Calculated properties

We ran transition-state theory on r²SCAN+rVV10 on the reaction C7H5O2* + H* → C6H6 + CO2* at a full inhibitor layer of benzoic acid (bound by PhCOOH + NH2* → C7H5O2* + NH3; 4.3 per nm²) on amorphous Si$_3$N$_4$ with 4.3×10¹⁴ cm⁻² NH$_2$ and 4.3×10¹⁴ cm⁻² NH (in-plane cell area 1.16 nm²) (remark: this method missed its lab check on layers' densities and losses; its edge-sharing tetrahedra may be unusually reactive; one patch of a glass that a learned potential made; the loss may only thin the layer; the slab has a lower form; with estimated vibrations) and found that its log10 of the site-normalised net rate (s⁻¹) at 150 °C, parallel reactions not considered is -31.5, its log10 of the site-normalised net rate (s⁻¹) at 250 °C, parallel reactions not considered is -22.9, its log10 of the site-normalised net rate (s⁻¹) at 350 °C, parallel reactions not considered is -17.0 and its log10 of the site-normalised net rate (s⁻¹) at 450 °C, parallel reactions not considered is -12.7.

When the reaction TaCl5 → TaCl4* + Cl* at a full inhibitor layer of aniline (bound by aniline → C6H6N* + ½ H2; 1.9 per nm²) on clean Ru(0001) surface (A = 1.57 nm², P = 10 Pa) is calculated with transition-state theory on optB88-vdW//r²SCAN+rVV10 (remark: not checked against measurements; a higher saddle may lie on the way; the inhibitors move aside, over an unknown barrier; the product can fall back, so it assumes a further step that takes 1 s; with estimated vibrations), the log10 of the site-normalised net rate (s⁻¹) at 250 °C, parallel reactions not considered is 3.5, the log10 of the site-normalised net rate (s⁻¹) at 400 °C, parallel reactions not considered is 2.9 and the log10 of the site-normalised net rate (s⁻¹) at 550 °C, parallel reactions not considered is 2.1.

We ran transition-state theory on optB88-vdW//r²SCAN+rVV10 on the reaction Mo(PhEt)2 → C16H19Mo* + H* (by C-H scission; Mo(PhEt)2 = bis(ethylbenzene)molybdenum) at a full inhibitor layer of butanal (bound by butanal → C4H7O* + ½ H2; 5.9 per nm²) on clean Mo(110) surface (A = 1.54 nm², P = 10 Pa) (remark: not checked against measurements; an unconfirmed saddle; assumes that the H is carried off; with estimated vibrations) and found that its log10 of the site-normalised net rate (s⁻¹) at 150 °C, parallel reactions not considered is -26.7, its log10 of the site-normalised net rate (s⁻¹) at 250 °C, parallel reactions not considered is -22.1 and its log10 of the site-normalised net rate (s⁻¹) at 350 °C, parallel reactions not considered is -18.8.

We ran transition-state theory on r²SCAN+rVV10 on the reaction [C4H9O3P]H* + HfCl4 → [C4H9O3P]HfCl3* + HCl at a full inhibitor layer of butylphosphonic acid (bound by BuPO3H2 + H* → PC4H10O3* + H2; 5.1 per nm²), less one molecule per cell, on Si(100)-(2×1), with one H on each dimer atom (1.18 nm² cell, gas at 10 Pa) (remark: not checked against measurements; from a constrained structure, not a true saddle; the products lie above the transition state; with estimated vibrations) and found that its log10 of the site-normalised net rate (s⁻¹) at 150 °C, parallel reactions not considered is -1.7, its log10 of the site-normalised net rate (s⁻¹) at 250 °C, parallel reactions not considered is -1.4 and its log10 of the site-normalised net rate (s⁻¹) at 350 °C, parallel reactions not considered is -1.1.

We ran transition-state theory on HSE06-D3(BJ)//r²SCAN+rVV10 on the reaction O-[C4H12NSi]* + Hf(OiPr)4 → O-Hf(OiPr)3* + [C4H12NSi]OiPr (Hf(OiPr)4 = tetraisopropoxohafnium) at a full inhibitor layer of bis(dimethylamino)dimethylsilane (bound by SiMe2(NMe2)2 + H* → SiC4H12N* + C2H7N; 2.1 per nm²) on amorphous SiO2 with 4.1 OH per nm² (1.45 nm² cell, gas at 10 Pa) (remark: not checked against measurements; an unconfirmed saddle; one patch of a glass that a learned potential made; the slab has a lower form; with estimated vibrations) and found that its log10 of the site-normalised net rate (s⁻¹) at 150 °C, parallel reactions not considered is -15.9, its log10 of the site-normalised net rate (s⁻¹) at 250 °C, parallel reactions not considered is -13.9 and its log10 of the site-normalised net rate (s⁻¹) at 350 °C, parallel reactions not considered is -12.4.

We ran transition-state theory on rev-vdW-DF2//r²SCAN+rVV10 on the reaction Mo(CO)6 → Mo(CO)5* + CO* at a full inhibitor layer of butyl(dimethylamino)dimethylsilane (bound by SiMe2(nBu)(NMe2) → SiC8H20N* + ½ H2; 2.0 per nm²), less one molecule per cell, on clean W(110) surface (A = 1.48 nm², P = 10 Pa) (remark: not checked against measurements; from a constrained structure, not a true saddle; its electronic state is in doubt; with estimated vibrations) and found that its log10 of the site-normalised net rate (s⁻¹) at 150 °C, parallel reactions not considered is 4.2, its log10 of the site-normalised net rate (s⁻¹) at 250 °C, parallel reactions not considered is 4.2 and its log10 of the site-normalised net rate (s⁻¹) at 350 °C, parallel reactions not considered is 4.1.

We ran transition-state theory on HSE06-D3(BJ)//r²SCAN+rVV10 on the reaction O-H* + Ru(EtCp)2 → O-Ru(EtCp)* + EtCpH (Ru(EtCp)2 = bis(ethylcyclopentadienyl)ruthenium) at a full inhibitor layer of 3-hexyne (bound by hexyne + H* → C6H11*; 2.7 per nm²) on OH-terminated amorphous TiO$_2$ (4.1 OH nm⁻²) (A = 1.46 nm², P = 10 Pa) (remark: not checked against measurements; an unconfirmed saddle; one patch of a glass that a learned potential made; the separated products may be too high; with estimated vibrations) and found that its log10 of the site-normalised net rate (s⁻¹) at 150 °C, parallel reactions not considered is -37.0, its log10 of the site-normalised net rate (s⁻¹) at 250 °C, parallel reactions not considered is -30.2 and its log10 of the site-normalised net rate (s⁻¹) at 350 °C, parallel reactions not considered is -25.6.

When the reaction MoOCl4 → MoOCl3* + Cl* at a full inhibitor layer of bis(dimethylamino)dimethylsilane (bound by SiMe2(NMe2)2 → SiC4H12N* + C2H6N*; 1.1 per nm²) on bare TiN(100) (1.78 nm² cell, gas at 10 Pa) is calculated with transition-state theory on rev-vdW-DF2//r²SCAN+rVV10 (remark: not checked against measurements; the product can fall back, so it assumes a further step that takes 1 s; with estimated vibrations), the log10 of the site-normalised net rate (s⁻¹) at 250 °C, parallel reactions not considered is -8.2, the log10 of the site-normalised net rate (s⁻¹) at 400 °C, parallel reactions not considered is -6.2 and the log10 of the site-normalised net rate (s⁻¹) at 550 °C, parallel reactions not considered is -5.0.